DFT results

[ωB97M-V/SMD//B3LYP-D4 with 12 explicit outer waters and a learned potential's vibrations] aqueous conversion of [ScF(H2O)5]²⁺ (octahedral, singlet) to [ScF(H2O)6]²⁺ (pentagonal bipyramidal, singlet), balanced with H2O(l) (remark: not checked against measurements; unsure by about 10 kJ/mol): ΔG° at 25 °C = 3.0 kJ mol⁻¹
[r2SCAN] amorphous multicomponent oxide with In, Ga and Zn cations in a mole ratio of 1:1:4, O atom (bonded to 3 In and 1 Zn; 3.79 Å from the defect) at interstitial H (charge +1; as a hydroxyl; nearest metals Zn at 2.3 Å, Zn at 2.5 Å, Zn at 2.5 Å, In at 2.6 Å and Ga at 2.7 Å) (remark: not checked against measurements; a learned potential made the glass; without the cell's charged background, about 0.2 eV higher per unit of positive charge; with the core hole its sign may differ): initial-state O 1s binding energy relative to the average for oxygen in the defect-free film = 0.13 eV, initial-state contribution to the O 1s binding energy shift, referenced to the same atom with no defect present = 0.07 eV